Computed values

| Formula | Symmetry | Case | Method | Result |
|---|---|---|---|---|
| orthorhombic YF3 | - | Br incorporated on the F sublattice, Wyckoff 4c, local environment 3 × Y and 8 × F, avg. neighbor distance 2.63 Å | r²SCAN | Q_Bader(Br), q = +4 1.54 e; Q_Bader(Br), q = +2 0.50 e; Q_Bader(Br), q = +1 -0.03 e; Q_Bader(Br), q = 0 -0.60 e; Q_Bader(Br), q = -3 -0.64 e; Q_Bader(Br), q = -4 -0.65 e |
| WO3 | P21/c, monoclinic | Br incorporated on the O sublattice, 4e Wyckoff site, 2 W neighbours, mean distance 1.97 Å | r²SCAN | Q_Bader(Br), q = +5 1.25 e; Q_Bader(Br), q = +3 0.41 e; Q_Bader(Br), q = +1 -0.41 e |